Simulation summary

Compound	Method	Remark	Result
amorphous Al0.6Ge0.4O1.7 on GaN	r2SCAN with hybrid band edges	a learned potential made the glass; this method failed a lab check: barrier for electrons	electron tunneling barrier 1.75 eV
hexagonal WN(10$\bar{1}$0) on top of rhombohedral CdCN$_{2}$(11$\bar{2}$0), fit 3	r2SCAN+rVV10 with HSE06 band edges	this method failed a lab check: a barrier's change between two metals on one substrate	n-type SBH 1.81 eV; p-type SBH 1.78 eV
In$_{2}$AsP(110) with a Hf overlayer	r2SCAN with HSE06 band edges	this method failed a lab check: a barrier's change between two contacts on one III–V crystal; this method failed a lab check: a barrier's change between two nitrides or other such compounds on Si or Ge	n-type SBH 0.0291 eV; p-type SBH 0.722 eV
InGaAs$_{2}$(001) with a CaSi overlayer	r2SCAN with HSE06 band edges	this method failed a lab check: a barrier's change between two contacts on one III–V crystal; this method failed a lab check: a barrier's change between two nitrides or other such compounds on Si or Ge	n-type SBH -0.371 eV; p-type SBH 0.890 eV
fcc Rh(111) on top of trigonal BaMg$_{2}$As$_{2}$(0001)	r2SCAN+rVV10 with HSE06 band edges	this method failed a lab check: a barrier's change between two metals on one substrate	n-type SBH 0.566 eV; p-type SBH 1.01 eV
fcc Rh(100) on top of tetragonal AlInAs$_{2}$(001) [zincblende (100)]	r2SCAN+rVV10 with HSE06 band edges	this method failed a lab check: a barrier's change between two metals on one substrate	n-type SBH 0.574 eV; p-type SBH 0.824 eV
Rh(001) on Bi2O3(010) (bismite structure)	r2SCAN+rVV10 with HSE06 band edges	-	n-type SBH 1.44 eV
Pt(111)/LiYF$_{4}$(101)	r2SCAN+rVV10 with HSE06 band edges	-	n-type SBH 5.24 eV
MAX-phase Ti$_{2}$AlN(10$\bar{1}$0) on top of cubic KCl(100)	r2SCAN+rVV10 with HSE06 band edges	this method failed a lab check: a barrier's change between two metals on one substrate	n-type SBH 1.23 eV; p-type SBH 5.36 eV
monolayer InSe on TiN(110)	r2SCAN+rVV10 with HSE06 band edges	the sheet didn't stay whole; this method failed a lab check: a barrier's change between two contacts, against spectra	n-type SBH 0.629 eV; p-type SBH 1.78 eV
Pm-3m HoRh(111) on C2/m Sc2Si2O7(010)	r2SCAN+rVV10 with HSE06 band edges	this method failed a lab check: a barrier's change between two metals on one substrate; 4f levels left out	n-type SBH 2.16 eV; p-type SBH 4.23 eV
Ir(111)/CaMoO$_{4}$(001)	r2SCAN+rVV10 with HSE06 band edges	-	n-type SBH 0.976 eV